Simulation summary

crystal, symmetry, theory, volumetric mass density [g/cm^3], energy above the lowest-energy combination of other phases [meV atom⁻¹], cohesive energy (E_coh) [eV atom⁻¹]
K2CuVSe4, "Fddd, no. 70", DFT (r2SCAN), 3.78, 16, 3.59